DFT results

compound, symmetry, case, theory, result
rhombohedral Ag₆PdF₁₂, "R3̄, no. 148", -, r2SCAN meta-GGA, E_form -1.35 eV/atom
hexagonal GeSb4Te7, P-3m1, interstitial H, "the study of a defect (r2SCAN+rVV10, against HSE06's band edges)", "E_form (mid-gap Fermi level, growth conditions favoring the defect) 1.78 eV"
monoclinic Na₂Zn(PO₄)(OH), "P2₁/c, no. 14", -, r2SCAN meta-GGA, E_form -2.08 eV/atom
pyrochlore Y₂Mn₂O₇, -, -, "HSE06, on the structure from r2SCAN, of the electrons alone, at long wavelengths", optical birefringence 0.000; index of refraction (n) 2.470